DFT results

Ga5N2P2As (space group Imm2), uniaxially strained by +1% along [010] by GW (G₀W₀@r²SCAN) => computed minimum direct energy gap 1.466 eV
AlPb2TaO6 (space group Fm-3m) by GGA-PBEsol => harmonic average of the effective mass of holes over crystal directions 0.429 m0, polycrystalline shear modulus in the Voigt-Reuss-Hill approximation 97.32 GPa, VRH-averaged elastic modulus E 248.9 GPa, ν_VRH 0.279, longitudinal sound velocity v_l (polycrystalline) 5.648 km s⁻¹
ordered Ba1.5Ca0.5Ag2SeTeF2 (space group I4mm) by r²SCAN0 => computed minimum direct energy gap 2.880 eV
ZrPtS4 (space group P2/m), uniaxially strained by +0.5% along [001] by TASK => CBM effective mass 0.49 m0
SrNiMnGe2 (space group I-4m2), biaxially strained by -0.5% in the (110) plane by GAM (remark: doubtful) => volume 19.5 Å³/atom
Nb5Mn3 (space group P4/mmm) by GGA-PBEsol (remark: doubtful) => refractive index at 589 nm 4.338, k at 589 nm 5.041
KNa2VSe4 (space group I-42m) by DFT-LDA => computed minimum direct energy gap 0.843 eV
Ta2Mo5 (space group C2/m), constrained to the V2Mo5 lattice by GGA-PBEsol => average DOS within approximately ±0.2 eV of the Fermi level 0.487 states/eV per atom, polycrystalline shear modulus in the Voigt-Reuss-Hill approximation 148.6 GPa, VRH-averaged elastic modulus E 392.2 GPa, ν_VRH 0.320, longitudinal sound velocity v_l (polycrystalline) 6.410 km s⁻¹, polycrystalline transverse sound velocity 3.297 km s⁻¹
CaYZn2Ga4 (space group Amm2), constrained to the CaYAu2Ga4 lattice by r²SCAN => average DOS within approximately ±0.2 eV of the Fermi level 0.306 states/eV per atom
AlB2N3 (space group Cm) by r²SCAN+rVV10 (remark: doubtful) => harmonic average of the effective mass of holes over crystal directions 1.062 m0
Zn3STe2 (space group C222) by MACE-MPA-0 (machine-learned potential) => formation energy per atom -0.39 eV atom⁻¹
Mo2Ru (space group P-3m1) by r²SCAN => compression modulus 280 GPa
CaTiF6 (space group R-3m) by r²SCAN+D3(BJ) => volume 11.9 Å³/atom
Ba2VInAl2S8 (space group P-42m), constrained to the Sr2VInAl2S8 lattice by PBEsol+DMFT => largest long-lived d-shell local moment in the paramagnetic state 2.023 Bohr magnetons, largest instantaneous d-shell magnetic moment 2.306 Bohr magnetons
ordered Cd0.25Zn0.5Hg0.25Se (space group I-4) by r²SCAN => harmonic average of the effective mass of holes over crystal directions 0.233 m0
BeCd3Te3S (space group R3m) by TASK => CBM effective mass 0.19 m0